First-principles data

[HISS + transition-state theory with r2SCAN prefactors] H interstitial in 1:4:1 (In:Ga:Zn) amorphous In-Ga-Zn oxide, model 1 (174 atoms/cell) (remark: a learned potential made the glass; the activation energy is too high, to judge by measurements): log10 of the diffusivity's Arrhenius prefactor in cm²/s (charge +1, 100 to 400 °C) = -0.9
[r2SCAN molecular dynamics] cubic GaSb in F-43m, struck Ga lattice atom, PKA bonded to 4 Sb, 144-atom supercell, 0 K, recoil along [0.27 -0.77 1], 48° from the direction to a bonded neighbor, impact parameter 1.1 Å relative to the Ga atom 4.2 Å ahead (remark: not checked against measurements): energy stored in the relaxed damage (after a recoil of 7.57 eV) = 4.08 eV, energy stored in the relaxed damage (after a recoil of 8.29 eV) = 4.08 eV
[r2SCAN ΔSCF on r2SCAN+rVV10 geometries] pristine (001) facet of m-HfO₂, surface Hf atom (bonded to 6 O, and to F of the adsorbate; 1.1 Å below the adsorbate-free surface's top heavy atom; Hf-O 1.97 to 2.62 Å, Hf-adsorbate F 2.16 Å) beside reacted hexafluorobutadiene (split into C4F4 (on Hf and O) and 2 × F (on Hf)), at a coverage of 0.95/nm² (remark: its lab check passed, but had no case like this; the surface is metastable, as it has a lower form; its calibration, in a metal, may not carry over; other products may be lower; less sure for a transition metal in a compound): core-level Hf 4f7/2 binding energy (from the vacuum level of the adsorbate-free surface, calibrated to one measured line) = 21.82 eV
[PBEsol on rescaled r2SCAN geometries] hexagonal TaN in P-62m, Bᵢ center, most stable site, B taken from α-rhombohedral B (remark: not checked against measurements): solution energy (without zero-point energy) = 3.31 eV
[r2SCAN] SiGe (F-43m) at a substitutional Se doping level of 7.3×10²⁰ cm⁻³ (Si-site dopant fraction x = 3.12%), non-SOC calculation, atomically ordered alloy, regular array of charge-neutral dopants, local symmetry -43m, undoped lattice constants from r2SCAN (remark: not checked against measurements): calculated band gap of the undoped host = 0.774 eV
[r2SCAN with HSE06 band edges] cubic ordered Ga₀.₈₇₅Al₀.₁₂₅As in F-43m, Mo_Al center, ordered alloy, under the most favorable growth conditions for the defect, Δμ_Mo = -0.36 eV and Δμ_Al = -0.99 eV relative to the elemental phases (remark: the defect may not keep this charge in a larger cell; not checked against measurements): formation energy with Fermi level at valence band top (charge +2) = 2.04 eV, formation energy with Fermi level at valence band top (charge -2) = 5.75 eV
[PBE0-D3(BJ)/SMD//B3LYP-D4] the aqueous oxidation of the Ge-Si bond of GeH(SiH3)2-SiH3 (a cluster model of SiGe) by H2O2 with HCl, 3 further explicit waters, etchant at 1 mol/L, its parts already together, one-step oxidation (remark: this method missed its lab check; ωB97M-V's barriers for Ge and SiGe are far above those from measured etch rates): Gibbs energy barrier at 25 °C (largest rise from the reactants or any minimum reached first) = 124.9 kJ/mol, log10 of the Eyring rate per bond in s⁻¹ (25 °C, 1 mol/L of preassociated etchant) = -9.1
[LC-ωPBE-D3(BJ)/SMD//B3LYP-D4] aqueous cleavage of the Si-O bond of Si-OH at a corner of the cube Si8O12, whose other corners bear H (a cluster model of SiO2) by HF2⁻, associative pathway, 3 additional explicit waters, etchant concentration 1 mol/L (remark: this method missed its lab check): Gibbs energy of the reactant complex relative to the separated reactants (25 °C) = 26.0 kJ/mol, Gibbs energy of the first transition state relative to the separated reactants (Si-F forms, 25 °C) = 59.0 kJ/mol, Gibbs energy of the first intermediate relative to the separated reactants (adduct, 25 °C) = 41.4 kJ/mol, Gibbs energy of the second transition state relative to the separated reactants (2 H transfers, 25 °C) = 60.2 kJ/mol, Gibbs energy of the second intermediate relative to the separated reactants (adduct, 25 °C) = 49.4 kJ/mol, Gibbs energy of the third transition state relative to the separated reactants (Si-O breaks, 25 °C) = 62.3 kJ/mol
[HSE06] alpha-Al2O3 in R-3c, La on Al's site next to Y on Al's site, charge +2, spin 1, about C1 symmetry, nucleus: O with 3 Al at 1.86 to 1.92 Å, 1 O at 2.11 Å and 1 La at 2.24 Å, 2.11 Å from the atom with the most spin: principal ¹⁷O hyperfine value (smallest in size) = -7.78 MHz, principal ¹⁷O hyperfine value (middle in size) = -8.07 MHz, principal ¹⁷O hyperfine value (largest in size) = -89.8 MHz, core-polarization part of the isotropic ¹⁷O hyperfine coupling = 22.9 MHz
[binary-encounter-Bethe (BEB) theory on G0W0 levels//ωB97X-D3(BJ)] gaseous PdMe2, name: dimethylpalladium (remark: not checked against measurements): electron-impact ionization rate coefficient (Maxwellian electrons, kT = 2 eV) = 7e-16 m³/s, electron-impact ionization rate coefficient (Maxwellian electrons, kT = 3 eV) = 4.6e-15 m³/s, electron-impact ionization rate coefficient (Maxwellian electrons, kT = 5 eV) = 2.5e-14 m³/s, electron-impact ionization rate coefficient (Maxwellian electrons, kT = 10 eV) = 1.1e-13 m³/s
[r2SCAN] amorphous oxide of In and Ga in the atomic ratio 1:5, O atom (bonded to 3 Ga; 2.84 Å from the defect) at an O vacancy with two H 4.2 and 7.2 Å away (charge +2; as one H on metal and a hydroxyl; the missing O was bonded to 3 Ga; the metals nearest to the vacant site are Ga at 1.9 Å, Ga at 2.2 Å, Ga at 2.3 Å, Ga at 3.0 Å and Ga at 3.0 Å) (remark: such values missed their lab check; a learned potential made the glass): quadrupole coupling C_Q of ¹⁷O = 5.56 MHz, field-gradient asymmetry η = 0.47
[harmonic transition-state theory on rev-vdW-DF2] HCHO(ads) → HCO(ads) + H(ads) on Mo(110) at a Cl precoverage of 8.9 nm⁻², lateral cell area: 1.12 nm² (remark: this method missed its lab check on clean surfaces' barriers; the layer rearranges into a higher form than its reference, and a lower one may exist): log10 of the forward rate constant in s⁻¹ (200 °C) = 8.1, log10 of the forward rate constant in s⁻¹ (300 °C) = 9.0, log10 of the forward rate constant in s⁻¹ (400 °C) = 9.6, log10 of the backward rate constant in s⁻¹ (300 °C, per site at unit coverages) = 6.8
[RPBE on rescaled rev-vdW-DF2 geometries] Si-terminated NbSi₂(10-12) with subsurface interstitial N, adsorbate density 4.9 N nm⁻² (5/cell), lowest-energy position of the weakest-bound atom for depths from 2.15 to 4.3 Å, remaining adsorbates on the surface (remark: the same calculation in rev-vdW-DF2 missed its lab check on pure metals): energy relative to N on the surface = 1.64 eV
[LDA on r2SCAN+rVV10 geometries] wurtzite ZnO with a pair of Mg atoms on Zn sites at the 180° domain wall on (21-30), IDB* domain wall, kink-to-kink distance 2½ cells, step carried by the kinks already present, charge 0, two-site defect at (0.333, 0.667, 0) and (-0.667, -0.333, 0) of the nonpolar parent unit cell, planar defect density of 1 per 89 Å² of wall (remark: not checked against measurements): binding energy to the wall (positive if they attract) = 0.033 eV, size of its energy difference between the two domains = 0.001 eV
[r2SCAN+rVV10] dimer-reconstructed Si(100)-(2×1) surface with each dimer atom capped by one Cl, etch step Cl(g) → Cl (on its neighbour Si), with none of the surface's bonds parted (the first reaction of Cl• near the Si-Si back bond of (*Si)2(*SiCl)SiCl; doped with As; As in place of a subsurface Si, two bonds from the site), A = 1.18 nm² per surface cell (remark: this method missed its lab check on barriers; a lower path may exist; another bond may react more easily; semilocal DFT tends to lower or remove radicals' barriers; the etchant has already bound at the start; the product is barely a minimum; the saddle covers only part of the step; the saddle may be that of another motion): reverse barrier = 0.02 eV
[G0W0 from r2SCAN + r2SCAN+rVV10 relaxation energies] stibnite Sb₂S₃, Tiᵢ center (remark: a lower state may be missing; less sure for a partly filled d or f shell; a charge may not be stable; the guest may have taken a host atom's site; not converged with the cell's size; not checked against measurements): transition level above valence band (0/-2) = 1.59 eV
[r2SCAN+rVV10] clean Ru(0001) surface, loss peak (mostly the rock of CH3 bonded to C) in the infrared difference spectrum (after less before, reacting groups only, field normal to the surface, 20 cm-1 line width) of the step ZnEt* → Zn* + Et* (earlier: ZnEt2 dissociates at its bond to Et), A_cell = 1.0 nm² (remark: such values missed their lab check in r2SCAN+rVV10; the product may have lower forms): harmonic wavenumber = 1144 cm-1
[DD-RSH-CAM] cubic Sc2O3 in Ia-3, Li on Sc's site, on the 8a site with 6 O neighbours at a mean 2.12 Å: distance from the Li atom to its nearest neighbour, O (charge -2) = 2.21 Å, displacement of the Li atom from the lattice site (charge -2) = 0.04 Å
[ωB97M-V//ωB97X-D3(BJ)] pre-reaction complex of the gas-phase ligand exchange RhCl(CO)₂ + SiF₄ → RhF(CO)₂ + SiClF₃, spin singlet (remark: not checked against measurements): enthalpy at 298 K relative to the separated reactants = -41.0 kJ/mol
[r2SCAN] amorphous oxide of Ga and Zn in the atomic ratio 1:2, Zn atom (bonded to 4 O and 1 H; to 4 O without the defect; 1.97 Å from the defect) at interstitial H (charge -1; as H on metal; nearest metals Zn at 1.6 Å, Zn at 2.0 Å, Zn at 2.4 Å, Ga at 2.5 Å and Ga at 2.9 Å) (remark: such values missed their lab check; a learned potential made the glass; usually not the lowest form at this charge; includes a lasting rearrangement of the glass): quadrupole coupling C_Q of ⁶⁷Zn = -25.9 MHz, field-gradient asymmetry η = 0.71
[HSEsol] rocksalt MgO, B_Mg–Li_Mg pair, most stable geometry for each charge state (remark: not checked against measurements): relaxation volume (charge 0) = 0.2 Å³, slope of the formation energy with tensile biaxial strain in the (001) plane (charge 0, minimum over orientations) = -15 meV/%, slope of the formation energy with tensile biaxial strain in the (001) plane (charge 0, maximum over orientations) = 20 meV/%, slope of the formation energy with tensile strain under uniaxial stress along [110] (charge 0, minimum over orientations) = -31 meV/%, slope of the formation energy with tensile strain under uniaxial stress along [110] (charge 0, maximum over orientations) = 39 meV/%
[PBEsol on HSE06 geometries] wurtzite AlN, Y_Al center, charge +1, spin 1/2, about Cs symmetry, nucleus: Al with 4 N at 1.85 to 1.96 Å, 1.96 Å from the atom with the most spin (remark: the isotropic part lacks core polarization): isotropic ²⁷Al hyperfine coupling a = -12.8 MHz, axial ²⁷Al hyperfine coupling b (A∥ = a + 2b) = 0.55 MHz
[ωB97M-V//r2SCAN+rVV10] H/Ge(111), reaction GeH3SiH3(g) + H* → GeH3* + SiH4(g) (exchange with a surface group; the molecule's Ge atom gives one of its own H atoms to the leaving group, and takes the surface's) at a surface Ge atom, lateral cell area of 1.25 nm² (remark: not checked against measurements): activation barrier (from the adsorbed state) = 1.61 eV, transition-state energy (relative to the separated reactants) = 1.33 eV, reverse barrier (from the adsorbed products) = 1.97 eV, overall barrier (largest rise from any state to a later one, desorption included) = 1.61 eV
[RPBE at r2SCAN's lattice] zincblende InP in F-43m, Si_In–Vac_In pair, charge -1, C1 symmetry, local vibrational mode: the 2nd highest of 7: harmonic wavenumber (64-site cell, one k-point) = 401 cm-1
[detailed balance with unit sticking on r2SCAN+rVV10//rev-vdW-DF2] Al(EtCp)(CH3)2 adsorbed on Al-terminated NiAl(100) (remark: the same calculation in rev-vdW-DF2 missed its lab check on binding energies; an adsorbate's ring lies on the surface, and has nearly left its metal): log10 of the desorption rate constant in s⁻¹ (200 °C) = -11.5, log10 of the desorption rate constant in s⁻¹ (300 °C) = -5.9, log10 of the desorption rate constant in s⁻¹ (400 °C) = -2.0
[r2SCAN+rVV10//rev-vdW-DF2] reaction TiBr4* → TiBr3* + Br* on Al-terminated γ-TiAl(110) precovered with 6.6 C2H5 per nm², lateral cell area: 1.37 nm² (remark: the same calculation in rev-vdW-DF2 missed its lab check on clean surfaces' barriers; the barrier may be too high, as the path starts above the reactants' lowest state; the surface itself rearranges; the energy of spin polarization is rev-vdW-DF2's; the layer rearranges into a higher form than its reference, and a lower one may exist; may include a further rebuilding of the surface; the slab's lower magnetic state isn't used): energy of the transition state relative to the gas-phase reactant = 1.45 eV
[one-shot HSE06 on r2SCAN+rVV10 orbitals and geometries] free-standing (011) slab of antipolar orthorhombic (Pbca) ZrO₂ with 3 cation layers, 10.1 x 5.3 x 5.1 Å reference cell for hkl, uncovered surfaces (remark: not checked against measurements; the film left that phase as it relaxed, and what it became depends on the search): excess energy per surface area (mean of both faces, relative to the crystal) = 1.168 J/m², energy relative to the bulk monoclinic (P21/c) phase = 949.9 meV per cation
[HSE06 on r2SCAN geometries] amorphous oxide of In and Ga in the atomic ratio 1:2, Ga atom (bonded to 4 O at 1.84 to 1.90 Å) (the lower in coupling of 2 such), sample 4, generated by quenching, no defect introduced (remark: such values missed their lab check; a learned potential made the glass): quadrupole coupling C_Q of ⁷¹Ga = -20.8 MHz
[rev-vdW-DF2//r2SCAN+rVV10] ZnF2(110), ligand transfer F* + BBr3 → Br* + BFBr2, which hands Br to a top Zn atom (originally bonded to 5 F), 1.65 nm² cell (remark: not checked against measurements; the product has a lower form): reaction energy (from the separated reactants to the separated products) = -0.62 eV, desorption energy of the gaseous product = 0.46 eV
[r2SCAN] amorphous oxide of Ga and Zn in the atomic ratio 1:1, O atom (bonded to 1 Ga and 3 Zn at 1.86 to 2.09 Å), sample 5, generated by quenching, no defect introduced (remark: such values missed their lab check; a learned potential made the glass): quadrupole coupling C_Q of ¹⁷O = 3.78 MHz, field-gradient asymmetry η = 0.32
[r2SCAN on HSE06 geometries] C in Fd-3m, Be on C's site next to interstitial H, charge 0, spin 1/2, about Cs symmetry, nucleus: C with 3 C at 1.50 to 1.52 Å and 1 Be at 1.58 Å, 2.74 Å from the atom with the most spin, mean of 2 alike (remark: probably depends on the cell's size): net spin on the atom (in its Voronoi cell) = 0.038 electrons
[r2SCAN with HSE06 band edges] cubic ordered ZnSe₀.₂₅S₀.₇₅ in P-43m, Mn_Zn center, ordered alloy, chemical potentials referenced to the elemental phases (remark: not checked against measurements): formation energy with Fermi level in mid gap = -0.26 eV, most stable charge with Fermi level in mid gap = 0.00 e